Simulation summary

| Compound | Space group | Method | Density of states within about 0.4 eV of the Fermi energy [states/eV per atom] |
|---|---|---|---|
| BaIr | P63/mmc | BLYP | 1.124 |